{"formula": "4H-SiC", "sg": "P63mc", "case": "O on C's site, 4H polytype, charge +2, C3v symmetry, atom: the defect's O, with 4 Si as neighbours", "xc": "RPBE at r²SCAN's lattice", "single-atom (Einstein) wavenumber (stiffest axis, with all other atoms held) [cm-1]": 383}
{"formula": "monoclinic ZrO2", "case": "silicon-on-zirconium substitution, charge 0, C1 symmetry, atom: the defect's Si, with 4 O as neighbours", "xc": "r2SCAN meta-GGA", "remark": "the structure may be metastable in r2SCAN", "single-atom (Einstein) wavenumber (stiffest axis, with all other atoms held) [cm-1]": 634, "single-atom (Einstein) wavenumber (middle axis, with all other atoms held) [cm-1]": 620, "single-atom (Einstein) wavenumber (softest axis, with all other atoms held) [cm-1]": 514}
{"formula": "quartz (SiO2)", "sg": "P3221", "case": "fluorine–fluorine defect pair (F_{i}–F_{O}), charge 0, C1 symmetry, atom: the defect's F with the longer distance to its nearest Si, with 1 Si as neighbours", "xc": "r2SCAN meta-GGA", "single-atom (Einstein) wavenumber (stiffest axis, with all other atoms held) [cm-1]": 693, "single-atom (Einstein) wavenumber (middle axis, with all other atoms held) [cm-1]": 258, "single-atom (Einstein) wavenumber (softest axis, with all other atoms held) [cm-1]": 235}
{"formula": "Si", "case": "hydrogen–indium defect pair (H_{i}–In_{Si}), charge 0, C1 but nearly Cs symmetry, atom: the defect's H, with 1 Si and 1 In as neighbours", "xc": "r2SCAN meta-GGA", "single-atom (Einstein) wavenumber (stiffest axis, with all other atoms held) [cm-1]": 2246, "single-atom (Einstein) wavenumber (middle axis, with all other atoms held) [cm-1]": 626, "single-atom (Einstein) wavenumber (softest axis, with all other atoms held) [cm-1]": 310}
{"formula": "baddeleyite-type HfO2", "case": "carbon–carbon defect pair (C_{O}–C_{O}), charge 0, at a 4-fold site of O and a 3-fold site of O, C1 symmetry, atom: the other of the defect's two C, with 1 C and 3 Hf as neighbours", "xc": "r2SCAN meta-GGA", "single-atom (Einstein) wavenumber (stiffest axis, with all other atoms held) [cm-1]": 992, "single-atom (Einstein) wavenumber (middle axis, with all other atoms held) [cm-1]": 743, "single-atom (Einstein) wavenumber (softest axis, with all other atoms held) [cm-1]": 390}
{"formula": "InGaZnO4", "sg": "P2/m", "case": "vacancy–aluminum defect pair (V_{O}–Al_{Ga}), Ga and Zn ordered in rows, charge +2, C1 symmetry, atom: the defect's Al, with 4 O as neighbours", "xc": "r2SCAN meta-GGA", "remark": "the structure may be metastable in r2SCAN", "single-atom (Einstein) wavenumber (stiffest axis, with all other atoms held) [cm-1]": 567, "single-atom (Einstein) wavenumber (middle axis, with all other atoms held) [cm-1]": 548, "single-atom (Einstein) wavenumber (softest axis, with all other atoms held) [cm-1]": 471}
{"formula": "β-Ga2O3", "sg": "C2/m", "case": "carbon–carbon defect pair (C_{O}–C_{O}), charge -2, at a 3-fold site of O, Ci but nearly C2h symmetry, atom: one of the defect's two C, with 1 C and 3 Ga as neighbours", "xc": "r2SCAN meta-GGA", "single-atom (Einstein) wavenumber (stiffest axis, with all other atoms held) [cm-1]": 787, "single-atom (Einstein) wavenumber (middle axis, with all other atoms held) [cm-1]": 762, "single-atom (Einstein) wavenumber (softest axis, with all other atoms held) [cm-1]": 727}
{"formula": "cubic In2O3", "case": "nitrogen at an interstitial site, charge +2, C1 symmetry, atom: the defect's N, with 2 O and 1 In as neighbours", "xc": "r2SCAN meta-GGA", "single-atom (Einstein) wavenumber (stiffest axis, with all other atoms held) [cm-1]": 947, "single-atom (Einstein) wavenumber (middle axis, with all other atoms held) [cm-1]": 777, "single-atom (Einstein) wavenumber (softest axis, with all other atoms held) [cm-1]": 231}